{"formula": "hexagonal Mn5Si3", "sg": "P63/mcm", "xc": "r²SCAN", "cohesive energy [eV per atom]": 4.14}
{"formula": "tetragonal KHF2", "xc": "r2SCAN+rVV10", "cohesive energy [eV per atom]": 3.72}
{"formula": "Tl6SeI4", "sg": "P4/mnc, No. 128", "xc": "r2SCAN+rVV10", "cohesive energy [eV per atom]": 2.71}
{"formula": "YB4", "sg": "P4/mbm, No. 127", "xc": "r2SCAN+rVV10", "cohesive energy [eV per atom]": 6.58}
{"formula": "C49 ZrSi2", "xc": "r²SCAN", "cohesive energy [eV per atom]": 5.66}
{"formula": "SrO2H2", "sg": "Pnma, No. 62", "xc": "r2SCAN+rVV10", "cohesive energy [eV per atom]": 4.48}
{"formula": "BaCuTeF", "sg": "P4/nmm", "xc": "r2SCAN+rVV10", "cohesive energy [eV per atom]": 4.60}
{"formula": "polydymite (Ni3S4)", "xc": "r²SCAN", "cohesive energy [eV per atom]": 4.17}
{"formula": "BiCsGeS4", "sg": "P21/c, No. 14", "xc": "r²SCAN", "cohesive energy [eV per atom]": 3.44}
{"formula": "FeTe2O5Br", "sg": "P21/c, No. 14", "xc": "r2SCAN+rVV10", "cohesive energy [eV per atom]": 4.04}
{"formula": "EuK2GeSe5", "sg": "P21/c, No. 14", "xc": "r²SCAN", "cohesive energy [eV per atom]": 3.47}
{"formula": "CaF2", "sg": "Fm-3m", "xc": "r²SCAN", "cohesive energy [eV per atom]": 5.53, "lab value": "cohesive energy = 1548 kJ/mol (enthalpy of atomization)"}
{"formula": "C14 HfAl2", "sg": "P63/mmc", "xc": "r²SCAN", "cohesive energy [eV per atom]": 5.06}
{"formula": "alpha-MnMoO4", "sg": "C2/m", "xc": "r²SCAN", "cohesive energy [eV per atom]": 5.51}
{"formula": "LiBH4", "sg": "Pnma", "xc": "r²SCAN", "cohesive energy [eV per atom]": 3.22}
{"formula": "Heusler GaVCo2", "xc": "r²SCAN", "cohesive energy [eV per atom]": 4.56}